Relaxed structures from a DFT study of COOH adsorbed on Ru(10-15) precovered with 1.8 (EtCp) per nm²

They can include metastable forms and reference structures, such as a clean host or a free molecule. Learned potentials proposed many of the starting structures, and made any amorphous part.

A slab (C22H28O2Ru100), relaxed in rev-vdW-DF2 with the first 50 atoms held:
152
Lattice="14.2115 0 0 -6.4626 11.9131 0 0 0 25" pbc="T T F"
Ru 7.378 0.919 6
Ru 6.086 3.301 6
Ru 4.793 5.684 6
Ru 3.501 8.067 6
Ru 2.208 10.449 6
Ru 0.273 0.148 6.134
Ru -1.02 2.53 6.134
Ru -2.312 4.913 6.134
Ru -3.605 7.296 6.134
Ru -4.897 9.678 6.134
Ru 4.793 1.058 6.803
Ru 3.501 3.441 6.803
Ru 2.208 5.824 6.803
Ru 0.916 8.206 6.803
Ru -0.377 10.589 6.803
Ru 11.899 0.287 6.937
Ru 10.607 2.67 6.937
Ru 9.314 5.053 6.937
Ru 8.022 7.435 6.937
Ru 6.729 9.818 6.937
Ru 2.208 1.198 7.607
Ru 0.916 3.581 7.607
Ru -0.377 5.963 7.607
Ru -1.669 8.346 7.607
Ru -2.962 10.729 7.607
Ru 9.314 0.427 7.741
Ru 8.022 2.81 7.741
Ru 6.729 5.192 7.741
Ru 5.437 7.575 7.741
Ru 4.144 9.957 7.741
Ru -0.377 1.338 8.411
Ru -1.669 3.72 8.411
Ru -2.962 6.103 8.411
Ru -4.254 8.485 8.411
Ru -5.547 10.868 8.411
Ru 6.729 0.567 8.544
Ru 5.437 2.949 8.544
Ru 4.144 5.332 8.544
Ru 2.852 7.714 8.544
Ru 1.559 10.097 8.544
Ru 11.25 1.477 9.214
Ru 9.957 3.86 9.214
Ru 8.665 6.242 9.214
Ru 7.372 8.625 9.214
Ru 6.08 11.008 9.214
Ru 4.144 0.706 9.348
Ru 2.852 3.089 9.348
Ru 1.559 5.471 9.348
Ru 0.267 7.854 9.348
Ru -1.026 10.237 9.348
Ru 8.669 1.617 10.012
Ru 7.381 4.006 10.018
Ru 6.091 6.385 10.01
Ru 4.794 8.768 10.01
Ru 3.497 11.146 10.02
Ru 1.571 0.857 10.132
Ru 0.275 3.228 10.132
Ru -1.018 5.617 10.115
Ru -2.315 7.997 10.127
Ru -3.598 10.379 10.122
Ru 6.084 1.763 10.779
Ru 4.794 4.143 10.762
Ru 3.5 6.516 10.79
Ru 2.208 8.899 10.771
Ru 0.915 11.288 10.783
Ru 11.889 3.364 10.935
Ru 10.593 5.736 10.947
Ru 8.023 10.52 10.931
Ru 13.175 0.976 10.961
Ru 9.295 8.136 10.963
Ru 3.483 1.902 11.636
Ru 2.171 4.279 11.629
Ru 0.891 6.655 11.636
Ru -0.434 9.024 11.606
Ru -1.688 11.423 11.646
Ru 10.587 1.112 11.702
Ru 9.275 3.489 11.722
Ru 7.997 5.883 11.727
Ru 6.699 8.262 11.727
Ru 5.421 10.656 11.699
Ru 0.883 2.033 12.338
Ru -0.388 4.429 12.314
Ru -1.713 6.806 12.325
Ru -2.993 9.151 12.338
Ru -4.243 11.573 12.31
Ru 7.954 1.27 12.459
Ru 6.701 3.635 12.46
Ru 5.385 6.001 12.476
Ru 4.118 8.359 12.462
Ru 2.835 10.775 12.551
Ru 12.584 2.271 13.142
Ru 10.006 6.967 13.094
Ru 7.429 11.702 13.137
Ru 11.291 4.589 13.152
Ru 2.912 6.18 13.226
Ru 1.539 8.531 13.23
Ru 8.685 9.369 13.154
Ru 0.272 10.944 13.248
Ru 5.438 1.412 13.256
Ru 4.18 3.82 13.298
C 2.764 11.363 14.73
H 3.094 0.217 14.811
H 9.848 0.337 14.846
H 4.326 9.765 14.847
C 3.27 10.023 14.75
H 8.166 4.994 14.952
C 7.421 9.457 15.046
C 11.784 2.375 15.14
H 9.571 2.846 15.059
C 4.961 3.249 15.081
C 10.594 3.222 15.067
C -1.295 3.272 15.142
C -1.829 4.647 15.149
H 6.817 8.553 15.129
C 6.867 10.817 15.058
C 1.333 11.315 15.094
H 10.169 6.625 15.173
C 2.209 9.09 15.167
H -2.416 9.836 15.19
O 5.434 2.084 15.276
C 10.949 4.593 15.294
C 0.997 9.913 15.264
H 5.823 11.04 15.273
C -6.245 11.722 15.288
H -1.222 5.524 15.374
H 1.077 6.484 15.41
C 8.825 9.552 15.359
C -5.038 10.938 15.404
H -0.293 3.041 15.505
H 7.296 0.214 15.629
H 11.77 1.368 15.562
H 0.149 0.831 15.658
H 3.402 7.415 15.739
H -4.744 8.748 15.712
C -3.694 11.525 15.687
C 10.052 5.69 15.804
H 0.097 9.568 15.774
H 4.628 4.91 15.866
C 8.576 5.322 15.921
C -2.602 10.524 16.035
C 2.515 7.958 16.127
O 4.987 4.05 16.172
H -1.665 11.057 16.25
H 7.986 6.189 16.254
C 1.369 6.971 16.358
H 2.653 0.358 16.496
H 8.428 4.514 16.653
H 10.44 6.027 16.785
H 0.478 7.474 16.766
H -2.868 9.924 16.92
H 1.666 6.186 17.068
H 2.823 8.395 17.098

A slab (C22H28O2Ru100), relaxed in rev-vdW-DF2 with the first 50 atoms held:
152
Lattice="14.2115 0 0 -6.4626 11.9131 0 0 0 25" pbc="T T F"
Ru 7.378 0.919 6
Ru 6.086 3.301 6
Ru 4.793 5.684 6
Ru 3.501 8.067 6
Ru 2.208 10.449 6
Ru 0.273 0.148 6.134
Ru -1.02 2.53 6.134
Ru -2.312 4.913 6.134
Ru -3.605 7.296 6.134
Ru -4.897 9.678 6.134
Ru 4.793 1.058 6.803
Ru 3.501 3.441 6.803
Ru 2.208 5.824 6.803
Ru 0.916 8.206 6.803
Ru -0.377 10.589 6.803
Ru 11.899 0.287 6.937
Ru 10.607 2.67 6.937
Ru 9.314 5.053 6.937
Ru 8.022 7.435 6.937
Ru 6.729 9.818 6.937
Ru 2.208 1.198 7.607
Ru 0.916 3.581 7.607
Ru -0.377 5.963 7.607
Ru -1.669 8.346 7.607
Ru -2.962 10.729 7.607
Ru 9.314 0.427 7.741
Ru 8.022 2.81 7.741
Ru 6.729 5.192 7.741
Ru 5.437 7.575 7.741
Ru 4.144 9.957 7.741
Ru -0.377 1.338 8.411
Ru -1.669 3.72 8.411
Ru -2.962 6.103 8.411
Ru -4.254 8.485 8.411
Ru -5.547 10.868 8.411
Ru 6.729 0.567 8.544
Ru 5.437 2.949 8.544
Ru 4.144 5.332 8.544
Ru 2.852 7.714 8.544
Ru 1.559 10.097 8.544
Ru 11.25 1.477 9.214
Ru 9.957 3.86 9.214
Ru 8.665 6.242 9.214
Ru 7.372 8.625 9.214
Ru 6.08 11.008 9.214
Ru 4.144 0.706 9.348
Ru 2.852 3.089 9.348
Ru 1.559 5.471 9.348
Ru 0.267 7.854 9.348
Ru -1.026 10.237 9.348
Ru 8.669 1.617 10.012
Ru 7.381 4.006 10.018
Ru 6.091 6.385 10.01
Ru 4.794 8.768 10.01
Ru 3.497 11.146 10.019
Ru 1.571 0.857 10.132
Ru 0.275 3.228 10.132
Ru -1.018 5.616 10.115
Ru -2.314 7.997 10.127
Ru -3.598 10.379 10.122
Ru 6.084 1.763 10.779
Ru 4.794 4.143 10.763
Ru 3.5 6.516 10.79
Ru 2.208 8.899 10.772
Ru 0.915 11.288 10.782
Ru 11.889 3.364 10.935
Ru 10.593 5.736 10.947
Ru 8.023 10.52 10.931
Ru 13.175 0.976 10.961
Ru 9.295 8.136 10.963
Ru 3.483 1.901 11.636
Ru 2.171 4.279 11.629
Ru 0.892 6.655 11.636
Ru -0.434 9.023 11.605
Ru -1.688 11.422 11.646
Ru 10.587 1.112 11.702
Ru 9.275 3.489 11.723
Ru 7.997 5.883 11.727
Ru 6.699 8.262 11.727
Ru 5.421 10.656 11.699
Ru 0.884 2.032 12.338
Ru -0.389 4.428 12.314
Ru -1.712 6.806 12.325
Ru -2.993 9.151 12.338
Ru -4.244 11.572 12.309
Ru 7.955 1.27 12.459
Ru 6.701 3.635 12.46
Ru 5.385 6.001 12.475
Ru 4.118 8.359 12.462
Ru 2.836 10.776 12.551
Ru 12.585 2.27 13.142
Ru 10.008 6.968 13.094
Ru 7.43 11.701 13.137
Ru 11.291 4.588 13.152
Ru 2.913 6.18 13.226
Ru 1.542 8.531 13.23
Ru 8.686 9.368 13.155
Ru 0.272 10.942 13.247
Ru 5.438 1.412 13.256
Ru 4.181 3.819 13.298
C 3.276 10.034 14.747
C 2.756 11.368 14.73
H 3.105 0.195 14.838
H 9.83 0.349 14.848
H 4.334 9.786 14.845
H 8.182 5.02 14.944
C 7.408 9.455 15.042
C 11.789 2.377 15.141
H 9.577 2.855 15.068
C 10.601 3.228 15.071
C -1.287 3.27 15.139
C 4.966 3.252 15.08
C -1.817 4.647 15.144
H 6.794 8.557 15.116
C 6.868 10.82 15.057
C 1.325 11.306 15.095
H 10.201 6.635 15.177
C 2.224 9.089 15.164
H -2.42 9.798 15.176
O 5.445 2.09 15.274
C 10.961 4.598 15.294
C 1.004 9.899 15.261
H 5.826 11.054 15.276
C -6.234 11.713 15.285
H -1.207 5.523 15.365
H 1.136 6.463 15.409
C 8.811 9.532 15.359
C -5.036 10.914 15.404
H -0.285 3.038 15.5
H 7.282 0.199 15.634
H 11.773 1.371 15.565
H 0.172 0.822 15.658
H 3.443 7.436 15.741
H 9.442 8.721 15.714
C -3.688 11.487 15.7
C 10.069 5.7 15.805
H 0.108 9.545 15.771
H 4.624 4.911 15.866
C 8.59 5.342 15.915
C -2.602 10.473 16.031
C 2.546 7.963 16.126
O 4.989 4.053 16.171
H 8.006 6.213 16.249
H -1.662 10.996 16.255
C 1.417 6.959 16.357
H 2.66 0.302 16.526
H 8.434 4.533 16.644
H 10.455 6.03 16.789
H 0.515 7.447 16.759
H -2.872 9.86 16.906
H 1.724 6.181 17.071
H 2.844 8.408 17.097

A slab (C22H28O2Ru100), relaxed in rev-vdW-DF2 with the first 50 atoms held:
152
Lattice="14.2115 0 0 -6.4626 11.9131 0 0 0 25" pbc="T T F"
Ru 7.378 0.919 6
Ru 6.086 3.301 6
Ru 4.793 5.684 6
Ru 3.501 8.067 6
Ru 2.208 10.449 6
Ru 0.273 0.148 6.134
Ru -1.02 2.53 6.134
Ru -2.312 4.913 6.134
Ru -3.605 7.296 6.134
Ru -4.897 9.678 6.134
Ru 4.793 1.058 6.803
Ru 3.501 3.441 6.803
Ru 2.208 5.824 6.803
Ru 0.916 8.206 6.803
Ru -0.377 10.589 6.803
Ru 11.899 0.287 6.937
Ru 10.607 2.67 6.937
Ru 9.314 5.053 6.937
Ru 8.022 7.435 6.937
Ru 6.729 9.818 6.937
Ru 2.208 1.198 7.607
Ru 0.916 3.581 7.607
Ru -0.377 5.963 7.607
Ru -1.669 8.346 7.607
Ru -2.962 10.729 7.607
Ru 9.314 0.427 7.741
Ru 8.022 2.81 7.741
Ru 6.729 5.192 7.741
Ru 5.437 7.575 7.741
Ru 4.144 9.957 7.741
Ru -0.377 1.338 8.411
Ru -1.669 3.72 8.411
Ru -2.962 6.103 8.411
Ru -4.254 8.485 8.411
Ru -5.547 10.868 8.411
Ru 6.729 0.567 8.544
Ru 5.437 2.949 8.544
Ru 4.144 5.332 8.544
Ru 2.852 7.714 8.544
Ru 1.559 10.097 8.544
Ru 11.25 1.477 9.214
Ru 9.957 3.86 9.214
Ru 8.665 6.242 9.214
Ru 7.372 8.625 9.214
Ru 6.08 11.008 9.214
Ru 4.144 0.706 9.348
Ru 2.852 3.089 9.348
Ru 1.559 5.471 9.348
Ru 0.267 7.854 9.348
Ru -1.026 10.237 9.348
Ru 8.671 1.619 10.018
Ru 7.38 4.003 10.015
Ru 6.089 6.386 10.007
Ru 4.793 8.771 10.012
Ru 3.496 11.145 10.029
Ru 1.576 0.856 10.128
Ru 0.276 3.231 10.115
Ru -1.022 5.621 10.13
Ru -2.316 7.991 10.128
Ru -3.602 10.386 10.116
Ru 6.086 1.768 10.779
Ru 4.795 4.142 10.764
Ru 3.496 6.515 10.79
Ru 2.209 8.908 10.785
Ru 0.911 11.291 10.773
Ru 11.904 3.363 10.932
Ru 9.308 8.134 10.934
Ru 13.173 0.98 10.951
Ru 10.587 5.736 10.968
Ru 8.008 10.499 10.958
Ru 3.486 1.905 11.631
Ru 2.173 4.279 11.633
Ru 0.889 6.652 11.639
Ru -0.431 9.014 11.604
Ru -1.694 11.429 11.639
Ru 10.585 1.12 11.712
Ru 9.287 3.495 11.722
Ru 7.992 5.871 11.716
Ru 6.698 8.26 11.719
Ru 5.43 10.654 11.707
Ru 0.894 2.013 12.326
Ru -0.378 4.433 12.307
Ru -1.714 6.789 12.344
Ru -2.969 9.192 12.309
Ru -4.293 11.577 12.326
Ru 7.963 1.268 12.462
Ru 6.705 3.635 12.459
Ru 5.38 6.001 12.479
Ru 4.116 8.356 12.46
Ru 2.834 10.785 12.583
Ru 12.592 2.221 13.136
Ru 9.978 7.029 13.133
Ru 7.438 11.746 13.092
Ru 5.424 1.42 13.249
Ru 11.3 4.536 13.157
Ru 2.909 6.189 13.229
Ru 1.56 8.545 13.245
Ru 8.72 9.363 13.165
Ru 0.238 10.929 13.224
Ru 4.181 3.827 13.298
H 5.313 10.997 14.691
C 3.261 10.343 14.804
C 2.509 11.565 14.77
H 2.226 0.201 14.941
H 9.413 0.642 14.877
H 0.673 4.796 14.89
H 5.111 9.261 14.883
H 6.883 7.803 14.963
C 7.938 8.069 15.002
H -2.461 10.304 15.018
C 11.607 2.181 15.081
C 4.951 3.25 15.084
C 10.754 3.374 15.063
H -0.759 6.852 15.105
C 9.019 7.085 15.071
C 2.309 9.252 15.125
C 1.108 11.297 15.126
H 9.669 3.346 15.158
C -3.968 7.841 15.192
C 4.707 10.236 15.22
H 11.247 1.18 15.305
O 5.449 2.094 15.267
C -1.251 2.627 15.301
C -4.319 9.269 15.276
C 8.462 9.366 15.32
C 0.991 9.855 15.265
C -1.266 4.063 15.413
C 11.586 4.512 15.354
H 8.854 6.05 15.378
H -0.414 2.017 15.64
H -3.021 7.484 15.598
H 6.959 0.104 15.674
C -0.059 4.888 15.723
H -2.967 5.471 15.73
H 2.63 8.392 15.721
H 7.888 10.23 15.656
C -3.317 10.296 15.723
H 0.15 9.365 15.757
H 4.555 4.886 15.889
C -3.845 11.715 15.896
C -0.33 6.362 15.998
H 3.419 0.478 16.227
O 4.93 4.03 16.188
H 0.608 6.883 16.238
H 0.452 4.422 16.587
H -4.66 11.756 16.636
H -2.901 9.941 16.687
C 4.87 10.375 16.741
H -1.022 6.498 16.844
H 5.925 10.271 17.035
H 4.513 11.357 17.088
H 4.296 9.603 17.275

A slab (C22H28O2Ru100), relaxed in rev-vdW-DF2 with the first 50 atoms held:
152
Lattice="14.2115 0 0 -6.4626 11.9131 0 0 0 25" pbc="T T F"
Ru 7.378 0.919 6
Ru 6.086 3.301 6
Ru 4.793 5.684 6
Ru 3.501 8.067 6
Ru 2.208 10.449 6
Ru 0.273 0.148 6.134
Ru -1.02 2.53 6.134
Ru -2.312 4.913 6.134
Ru -3.605 7.296 6.134
Ru -4.897 9.678 6.134
Ru 4.793 1.058 6.803
Ru 3.501 3.441 6.803
Ru 2.208 5.824 6.803
Ru 0.916 8.206 6.803
Ru -0.377 10.589 6.803
Ru 11.899 0.287 6.937
Ru 10.607 2.67 6.937
Ru 9.314 5.053 6.937
Ru 8.022 7.435 6.937
Ru 6.729 9.818 6.937
Ru 2.208 1.198 7.607
Ru 0.916 3.581 7.607
Ru -0.377 5.963 7.607
Ru -1.669 8.346 7.607
Ru -2.962 10.729 7.607
Ru 9.314 0.427 7.741
Ru 8.022 2.81 7.741
Ru 6.729 5.192 7.741
Ru 5.437 7.575 7.741
Ru 4.144 9.957 7.741
Ru -0.377 1.338 8.411
Ru -1.669 3.72 8.411
Ru -2.962 6.103 8.411
Ru -4.254 8.485 8.411
Ru -5.547 10.868 8.411
Ru 6.729 0.567 8.544
Ru 5.437 2.949 8.544
Ru 4.144 5.332 8.544
Ru 2.852 7.714 8.544
Ru 1.559 10.097 8.544
Ru 11.25 1.477 9.214
Ru 9.957 3.86 9.214
Ru 8.665 6.242 9.214
Ru 7.372 8.625 9.214
Ru 6.08 11.008 9.214
Ru 4.144 0.706 9.348
Ru 2.852 3.089 9.348
Ru 1.559 5.471 9.348
Ru 0.267 7.854 9.348
Ru -1.026 10.237 9.348
Ru 8.67 1.624 10.019
Ru 7.375 4.002 10.025
Ru 6.086 6.386 10.011
Ru 4.793 8.771 10.007
Ru 3.502 11.153 10.012
Ru 1.564 0.841 10.128
Ru 0.275 3.234 10.115
Ru -1.016 5.613 10.126
Ru -2.301 7.999 10.119
Ru -3.602 10.385 10.132
Ru 6.082 1.764 10.784
Ru 4.783 4.149 10.766
Ru 3.49 6.532 10.789
Ru 2.21 8.911 10.761
Ru 0.917 11.287 10.782
Ru 13.175 0.981 10.939
Ru 11.88 3.357 10.947
Ru 9.319 8.13 10.931
Ru 10.584 5.752 10.956
Ru 8.006 10.504 10.957
Ru 3.448 1.863 11.608
Ru 2.18 4.271 11.636
Ru 0.892 6.634 11.627
Ru -0.38 9.033 11.637
Ru -1.687 11.414 11.646
Ru 10.569 1.117 11.723
Ru 9.3 3.498 11.725
Ru 8.008 5.889 11.711
Ru 6.691 8.262 11.72
Ru 5.412 10.635 11.715
Ru 0.898 2.035 12.313
Ru -0.427 4.414 12.329
Ru -1.679 6.771 12.326
Ru -2.951 9.188 12.311
Ru -4.293 11.547 12.339
Ru 7.987 1.215 12.461
Ru 6.684 3.64 12.545
Ru 5.371 6.041 12.466
Ru 4.095 8.385 12.473
Ru 2.829 10.788 12.467
Ru 11.309 4.585 13.087
Ru 10.009 6.973 13.15
Ru 8.728 9.292 13.134
Ru 7.409 11.761 13.142
Ru 12.603 2.211 13.15
Ru 4.094 3.773 13.225
Ru 2.886 6.22 13.226
Ru 5.441 1.404 13.255
Ru 1.61 8.567 13.29
Ru 0.268 10.931 13.258
H 3.975 11.35 14.612
C 7.067 3.374 14.736
C 6.122 4.452 14.779
H 8.142 3.506 14.871
H 6.384 5.51 14.863
H -1.945 9.56 14.913
C 8.767 6.947 15.027
C 8.214 8.308 15.036
C 0.191 0.801 15.088
C -0.419 2.145 15.083
C 6.341 2.137 15.098
H 8.174 6.043 15.126
C 1.583 9.527 15.066
H 9.469 1.651 15.163
C 4.81 3.965 15.209
H 7.159 8.517 15.225
C 12.088 0.58 15.322
C 12.379 1.985 15.312
C 4.955 2.506 15.289
H 0.139 3.055 15.295
H 1.99 4.329 15.334
H -1.076 7.233 15.288
C -4.89 9.208 15.267
O 0.85 10.547 15.273
C 6.869 11.762 15.262
H 1.237 0.637 15.352
C 10.161 7.027 15.36
C -3.685 8.404 15.396
H 6.814 1.294 15.601
H 6.964 10.745 15.641
C 4.295 11.871 15.553
H 11.699 2.756 15.674
H 10.794 6.208 15.698
H -4.95 10.217 15.674
H 4.226 1.87 15.793
H 3.954 5.828 15.793
H 2.813 8.353 15.837
C -2.338 8.948 15.752
C 9.666 0.931 15.975
C -1.313 7.889 16.143
H 8.738 0.385 16.187
C 3.951 4.779 16.154
O 2.286 9.12 16.151
C 2.512 4.29 16.306
H 4.405 11.055 16.29
H -0.379 8.36 16.473
H -2.478 9.673 16.577
H 2.473 3.251 16.671
H 9.95 1.494 16.878
H 1.957 4.916 17.019
H -1.682 7.26 16.968
H 4.443 4.795 17.147
